A loss peak (mostly the O-H stretch of hydrogen-bonded OH bonded to Si) in the infrared difference spectrum (after less before, reacting groups only, field normal to the surface, 20 cm-1 line width) of the step Hf-O-H* + SiH3(NiPr2) → Hf-O-SiH3* + HNiPr2 (earlier: HfCl4 binds at O-H and loses Cl as HCl, then H2O replaces the grafted group's Cl with OH, releasing HCl (three times)) on α-cristobalite SiO2(101) with 4.9 single silanols per nm² (1.6 nm² cell) was studied in r²SCAN+rVV10 (remark: such values missed their lab check in r2SCAN+rVV10; the product may have lower forms), where its harmonic wavenumber equals 3357 cm-1.
Within r²SCAN+rVV10, a loss peak (mostly the Ge-H stretch of GeH bonded to three Si) in the infrared difference spectrum (after less before, reacting groups only, field normal to the surface, 20 cm-1 line width) of the step H* + H* → H2(g) (at the two atoms of one dimer (Si-H and Ge-H)) on otherwise bare Si(001)-2×1 (slab model with a cell area of 2.4 nm²) (remark: the product may have lower forms) is found to have a harmonic wavenumber of 2075 cm-1.
Within HSE06 at r²SCAN's lattice, a nitrogen–calcium defect pair (N$_{\mathrm{O}}$–Ca$_{\mathrm{Hf}}$) in monoclinic HfO$_2$ [P2$_1$/c, monoclinic] (charge +2, at a 3-fold site of O, C1 symmetry, local vibrational mode: the 2nd highest of 2, an asymmetric O-N-O stretch) (remark: its lab check passed, but had no case like this) is found to have a harmonic wavenumber of 1008 cm-1.
Within GGA-PBEsol, the band of the antisymmetric C-H stretch of CH3 bonded to Si (4 modes per cell) at the reacting site after the step N-H* + SiMe2(NMe2)2 → N-SiMe2(NMe2)* + HNMe2 on β-Si3N4(0001) with 6.0 NH2 and 6.0 NH per nm² (1.5 nm² cell) (remark: such values missed their lab check in r2SCAN+rVV10; the product may have lower forms) is found to have a harmonic wavenumber (intensity-weighted mean) of 3029 cm-1.
A tungsten–oxygen defect pair (W$_{\mathrm{Mo}}$–O$_{\mathrm{S}}$) in 2H-MoS$_2$ [P6$_3$/mmc, hexagonal] (2H polytype, at the measured lattice, charge 0, Cs symmetry, local vibrational mode: the 2nd highest of 3) was studied in GGA-PBEsol (remark: may lie within the host's longitudinal optical band), where its harmonic wavenumber equals 490 cm-1.
Within r²SCAN+rVV10, a gain peak (mostly the antisymmetric C-H stretch of CH3 bonded to N; the lower in wavenumber of 2 such) in the infrared difference spectrum (after less before, reacting groups only, field normal to the surface, 20 cm-1 line width) of the step Ge-H* + Hf(NMe2)4 → Ge-Hf(NMe2)3* + HNMe2 on H-saturated Ge(100)-2×1 (two H per dimer, one on each Ge) (slab model with a cell area of 1.3 nm²) (remark: the product may have lower forms) is found to have a harmonic wavenumber of 2989 cm-1.
A silicon–carbon defect pair (Si$_{\mathrm{Al}}$–C$_{\mathrm{Al}}$) in α-Al$_2$O$_3$ [R-3c, rhombohedral] (charge +2, C3 symmetry, local vibrational mode: the highest of 2, 2-fold degenerate) was studied in HSE06 at r²SCAN's lattice (remark: its lab check passed, but had no case like this), where its harmonic wavenumber (80-site cell, one k-point) equals 1436 cm-1.
A carbon–carbon defect pair (C$_{\mathrm{i}}$–C$_{\mathrm{i}}$) in 4H-SiC (4H polytype, charge 0, Cs symmetry, local vibrational mode: the 4th highest of 7, mostly of atoms other than the defect's C and C) was studied in r²SCAN (remark: may lie within the host's longitudinal optical band), where its harmonic wavenumber equals 988 cm-1 and its harmonic wavenumber (¹³C in place of ¹²C at a C 1.44 Å from the defect's C) equals 966 cm-1.
Within r²SCAN+rVV10, the band of the torsion of NH2 bonded to Ga (the 4th highest in wavenumber of 4 such; 2 modes per cell) on GaN(0001) with NH$_3$ on one quarter of the topmost Ga atoms and NH$_2$ on all the others (slab model with a cell area of 1.0 nm²) (remark: the slab has an unscreened polarization field; less sure, as it couples to atoms that were held) is found to have a harmonic wavenumber (intensity-weighted mean) of 359 cm-1.
Carbon replacing arsenic in CuAu-I ordered In$_{0.5}$Ga$_{0.5}$As [P-4m2, tetragonal] (In and Ga in alternate (001) planes (the real alloy is mostly random), charge -1, C2v symmetry, local vibrational mode: the 2nd highest of 3) was studied in PBEsol at r²SCAN's lattice, where its harmonic wavenumber (64-site cell, one k-point) equals 528 cm-1.